Calculated properties

At the DFT (r2SCAN) level, C on O's site next to Zr on Hf's site in monoclinic HfO2 in P21/c shows an E(d = 3.84 Å) − E(nearest pair) for q = -2 (lowest found) of 0.09 eV, an E(d = 4.02 Å) − E(nearest pair) for q = -2 (lowest found) of 0.10 eV, an E(d = 4.24 Å) − E(nearest pair) for q = -2 (lowest found) of 0.10 eV, an E(d = 4.36 Å) − E(nearest pair) for q = -2 (lowest found) of 0.10 eV, an E(d = 4.45 Å) − E(nearest pair) for q = -2 (lowest found) of 0.10 eV and an E(d = 4.49 Å) − E(nearest pair) for q = -2 (lowest found) of 0.10 eV. According to r2SCAN+rVV10 with HSE06 band edges, fluorine substituting for oxygen (F_O) in C₁₂H₁₆CaK₂N₁₂O₁₆ in C2/m (4i site at (0.11, 0, 0.33), in equilibrium with the host's decomposition products) has a defect formation energy of the +1 charge state for EF at the valence band edge of -2.58 eV, a defect formation energy of the 0 charge state for EF at the valence band edge of 2.48 eV and a defect formation energy of the -1 charge state for EF at the valence band edge of 5.63 eV.